| formula | system | method | remark | fragmentation energy into adsorbed clusters of 3 and 2 atoms [eV] |
|---|---|---|---|---|
| Cu_5/GaAs(110) (clean surface) | lowest form found, unreacted with the surface | rev-vdW-DF2 | the same calculation in r2SCAN+rVV10 missed its lab check; may include a change of the surface itself; an atom lies within the surface; includes a change of depth between the clusters | 0.73 |